Calculated properties

According to r2SCAN meta-GGA, LaGaO2 (space group R-3m) has a density of 5.59 g/cm³, an energy above competing phases of 85 meV/atom, a cohesive energy of 5.81 eV/atom and a states at Fermi level of 0.09 per eV per atom.
According to r2SCAN meta-GGA, hexagonal Mn3WTaGe (space group P6_3mc) (remark: the magnetic order is undecided) has a net magnetic moment of 0.00 μB/atom.